{"formula": "InPtSr", "sg": "Pnma", "xc": "r2SCAN", "modulus of the indium nuclear quadrupole coupling e²Qq/h [MHz]": 137, "highest ν_NQR(In) [MHz]": 22.8}
{"formula": "Ga2CoMn", "sg": "P4/mmm", "xc": "r2SCAN", "modulus of the cobalt nuclear quadrupole coupling e²Qq/h [MHz]": 81.3, "highest ν_NQR(Co) [MHz]": 17.4, "electric field gradient V_zz at Ga [×10²¹ V/m²]": -3.41, "Ga-site field-gradient asymmetry parameter": 0.02, "modulus of the gallium nuclear quadrupole coupling e²Qq/h [MHz]": 14.1, "highest ν_NQR(Ga) [MHz]": 7.05}
{"formula": "calcite-type InBO3", "sg": "R-3c", "xc": "r2SCAN", "modulus of the boron nuclear quadrupole coupling e²Qq/h [MHz]": 2.71, "highest ν_NQR(B) [MHz]": 1.36, "electric field gradient V_zz at O [×10²¹ V/m²]": -8.30, "O-site field-gradient asymmetry parameter": 0.26, "modulus of the oxygen nuclear quadrupole coupling e²Qq/h [MHz]": 5.14, "highest ν_NQR(O) [MHz]": 1.52}
{"formula": "LaSc2Ni9", "sg": "R-3m", "xc": "r2SCAN", "modulus of the scandium nuclear quadrupole coupling e²Qq/h [MHz]": 3.70, "highest ν_NQR(Sc) [MHz]": 0.792}
{"formula": "SnLiKBr6", "sg": "P-31c", "xc": "r2SCAN+rVV10", "modulus of the bromine nuclear quadrupole coupling e²Qq/h [MHz]": 282, "highest ν_NQR(Br) [MHz]": 142}
{"formula": "ZnIr6Ru", "sg": "P4/mmm", "xc": "r2SCAN", "modulus of the zinc nuclear quadrupole coupling e²Qq/h [MHz]": 3.91, "highest ν_NQR(Zn) [MHz]": 1.17}
{"formula": "VRh3Zn2", "sg": "P4/mmm", "xc": "r2SCAN", "modulus of the zinc nuclear quadrupole coupling e²Qq/h [MHz]": 0.456, "highest ν_NQR(Zn) [MHz]": 0.135}
{"formula": "YSc2Cu2Ga2", "sg": "R-3m", "xc": "r2SCAN", "modulus of the gallium nuclear quadrupole coupling e²Qq/h [MHz]": 16.8, "highest ν_NQR(Ga) [MHz]": 8.40}